Q: What does GGA-PBEsol give for ordered LiCd₀.₅Zn₀.₅P (R3m) (remark: doubtful)?
A: The static relative permittivity is 17.0.

Task: estimate the GGA-PBE result for rhombohedral KNbO3 (R3m) (-1% uniaxial strain along [0001]).
Answer: static relative permittivity 30.1
When unstrained KNbO3 (perovskite, Amm2) is measured, the static permittivity is 700 (298 K).

Task: estimate the GGA-PBEsol result for Li₄NH (I4₁/a) ((100)-plane biaxial strain: +2%, cell clamped out of plane).
Answer: static relative permittivity 12.0

Task: estimate the GGA-PBEsol result for B1 RbBr.
Answer: static relative permittivity 5.3
In experiments on it, the static permittivity is 4.88 (single crystal, 298 K).

Task: estimate the GGA-PBEsol result for Zn₃S₂Se (P3m1) ((0001)-plane biaxial strain: +3.6%, cell clamped out of plane) (remark: doubtful).
Answer: static relative permittivity 10.7

Q: What does GGA-PBEsol give for BaAl2B2O7 (R32) (+3% biaxial strain in the (0001) plane, other dimensions held)?
A: The static relative permittivity is 7.4.

Q: What does GGA-PBEsol give for GaScB2N4 (Cm)?
A: The static relative permittivity is 17.5.

Task: estimate the GGA-PBE result for Na3LiCl4 (P-43m).
Answer: static relative permittivity 4.1

Task: estimate the GGA-PBEsol result for ordered Ga₀.₂₅Al₀.₇₅P₀.₅As₀.₅ (Pm) (uniaxial strain ε = +2.4% along [001]) (remark: doubtful).
Answer: static relative permittivity 11.9

Q: What does GGA-PBE give for CdSiO₃ (R3̄c)?
A: The static relative permittivity is 24.1.

Task: estimate the GGA-PBE result for zinc-blende CdS (F-43m) (at 8 GPa) (remark: doubtful).
Answer: static relative permittivity 8.7
In experiments on CdS (P63mc) at ambient pressure, the static permittivity is 9.02 (single crystal, 300 K, component for shear acoustic mode).

Task: estimate the GGA-PBE result for ordered Al₀.₅Ga₀.₅P (P4̄m2).
Answer: static relative permittivity 11.7